Cd3Zn7Al4Se15 (P1), neutral Cd vacancy, Cd-rich
functional: DFT (r2SCAN)
E_f: 0.23 eV

KBa4SiS4 (#50), neutral S monovacancy (V(S)), S-rich regime
functional: DFT (r2SCAN)
E_f: 4.87 eV

BaCa4S5 (#139), neutral S monovacancy (V(S)), S-rich regime
functional: DFT (r2SCAN)
E_f: 4.37 eV

Ti2W7N10 (#139), neutral N monovacancy (V(N)), N-rich regime
functional: DFT (r2SCAN)
E_f: 2.37 eV

Y4Sc3S8 (#139), neutral Sc monovacancy (V(Sc)), Sc-rich regime
functional: DFT (r2SCAN)
E_f: 0.98 eV

Lu3Ag2Zn2 (#139), neutral Zn monovacancy (V(Zn)), Zn-rich regime
functional: DFT (r2SCAN)
E_f: 1.78 eV

Ni31MnO32 (#71), neutral Ni monovacancy (V(Ni)), Ni-rich regime
functional: r²SCAN+U
E_f: 1.59 eV

CrAl3C3 (#194), neutral C monovacancy (V(C)), C-rich regime
functional: DFT (r2SCAN)
E_f: 1.44 eV